{"formula": "amorphous HfO2 with no terminating surface groups", "case": "reaction [C6H6N]* + Ru(tmm)(CO)3 → [C6H6N]Ru(tmm)(CO)2* + CO (Ru(tmm)(CO)3 = tricarbonyl(trimethylenemethane)ruthenium) at a full inhibitor layer of aniline (bound by aniline → C6H6N* + H*; 1.7 per nm²), less one molecule per cell,, 1.19 nm² supercell, gas pressure 10 Pa", "xc": "transition-state theory on rev-vdW-DF2//r2SCAN+rVV10", "remark": "not checked against measurements; an unconfirmed saddle; one patch of a glass that a learned potential made; the reference layer relaxed to a lower form; with estimated vibrations", "log10 of the net rate per site in s⁻¹ at 150 °C, ignoring competing reactions": -10.2, "log10 of the net rate per site in s⁻¹ at 250 °C, ignoring competing reactions": -8.4, "log10 of the net rate per site in s⁻¹ at 350 °C, ignoring competing reactions": -7.1}